formula; system; functional; remark; ¹⁷O C_Q [MHz]; η (EFG)
amorphous InGaZnO4; "O atom (bonded to 1 In, 2 Ga and 1 Zn; 3.28 Å from the defect) at interstitial H (charge -1; as a hydroxyl; nearest metals Zn at 2.5 Å, Zn at 2.6 Å, In at 2.6 Å, In at 2.8 Å and Ga at 2.9 Å)"; r2SCAN; "such values missed their lab check; a learned potential made the glass; metals trap two of the electrons, and in HSE06 such forms are almost never as stable as charge +1; includes a lasting rearrangement of the glass"; -2.20; 0.15